SrCa2CoF8 [P2/m]
functional: r2SCAN+U
electron DOS mass mde: 28 m0
electron effective density of states (Nc) at 300 K: 3.7e+21 cm⁻³
E(next same-spin CB) − E(lowest CB): 0.29 eV
m*_DOS,h: 28 m0
valence band effective density of states Nv at 300 K: 3.7e+21 cm⁻³
energy separation to the next valence band of the same spin: 0.02 eV

PtSSe [P3m1, #156]
functional: r2SCAN+rVV10
electron DOS mass mde: 0.98 m0
electron effective density of states (Nc) at 300 K: 2.4e+19 cm⁻³
energy separation between the two lowest conduction bands: 0.27 eV
mh*: 0.73 m0
m*_DOS,h: 1.1 m0
valence band effective density of states Nv at 300 K: 2.8e+19 cm⁻³

AsErO4 [I4_1/amd, #141]
functional: r²SCAN
electron DOS mass mde: 0.45 m0
electron effective density of states (Nc) at 300 K: 7.6e+18 cm⁻³
energy separation between the two lowest conduction bands: 1.98 eV
mh*: 3.1 m0
m*_DOS,h: 5.3 m0
valence band effective density of states Nv at 300 K: 3e+20 cm⁻³

NaCaTiCl6 [C2/c]
functional: r2SCAN+U+rVV10
electron DOS mass mde: 7.3 m0
electron effective density of states (Nc) at 300 K: 4.9e+20 cm⁻³
E(next same-spin CB) − E(lowest CB): 0.00 eV
ΔE from CBM to opposite-spin CBM: 0.63 eV
mh*: 10 m0
m*_DOS,h: 5.6 m0

Cs2Cu2ZrS4 (cesium copper zirconium sulfide) [C222, #21]
functional: r2SCAN+rVV10
electron DOS mass mde: 0.65 m0
electron effective density of states (Nc) at 300 K: 1.3e+19 cm⁻³
energy separation between the two lowest conduction bands: 0.47 eV
mh*: 4.4 m0
m*_DOS,h: 6.2 m0
valence band effective density of states Nv at 300 K: 3.8e+20 cm⁻³

Cu4ZrS4 [I-42m]
functional: r²SCAN
electron DOS mass mde: 1.7 m0
electron effective density of states (Nc) at 300 K: 5.5e+19 cm⁻³
energy separation between the two lowest conduction bands: 0.29 eV
mh*: 2.6 m0
m*_DOS,h: 7.5 m0
valence band effective density of states Nv at 300 K: 5.2e+20 cm⁻³

B6MnO18Sr6Y [P-1, #2]
functional: r2SCAN+U
electron DOS mass mde: 10 m0
electron effective density of states (Nc) at 300 K: 8.3e+20 cm⁻³
E(next same-spin CB) − E(lowest CB): 3.40 eV
ΔE from CBM to opposite-spin CBM: 2.03 eV
mh*: 16 m0
m*_DOS,h: 6.3 m0

wadeite-type HfO9Rb2Si3
functional: r²SCAN
electron DOS mass mde: 0.46 m0
electron effective density of states (Nc) at 300 K: 7.8e+18 cm⁻³
energy separation between the two lowest conduction bands: 0.82 eV
mh*: 5.8 m0
m*_DOS,h: 11 m0
valence band effective density of states Nv at 300 K: 9.2e+20 cm⁻³

Rb2Sc4O7 (rubidium scandium oxide) [P-31m, #162]
functional: r²SCAN
electron DOS mass mde: 3.3 m0
electron effective density of states (Nc) at 300 K: 1.5e+20 cm⁻³
energy separation between the two lowest conduction bands: 0.25 eV
mh*: 3.2 m0
m*_DOS,h: 7.7 m0
valence band effective density of states Nv at 300 K: 5.4e+20 cm⁻³

monoclinic F6KRb2Y
functional: r²SCAN
electron DOS mass mde: 0.54 m0
electron effective density of states (Nc) at 300 K: 1e+19 cm⁻³
energy separation between the two lowest conduction bands: 1.66 eV
mh*: 48 m0
m*_DOS,h: 30 m0
valence band effective density of states Nv at 300 K: 4.1e+21 cm⁻³

AuI7 (gold iodide) [P-1, #2]
functional: r2SCAN+rVV10
electron DOS mass mde: 2.5 m0
electron effective density of states (Nc) at 300 K: 1e+20 cm⁻³
energy separation between the two lowest conduction bands: 1.14 eV
mh*: 0.79 m0
m*_DOS,h: 2.0 m0
valence band effective density of states Nv at 300 K: 7e+19 cm⁻³

AgCuF3 (silver copper fluoride) [I4/mmm, #139]
functional: r²SCAN
electron DOS mass mde: 1.3 m0
electron effective density of states (Nc) at 300 K: 3.8e+19 cm⁻³
E(next same-spin CB) − E(lowest CB): 1.90 eV
ΔE from CBM to opposite-spin CBM: 0.33 eV
mh*: 1.5 m0
m*_DOS,h: 3.0 m0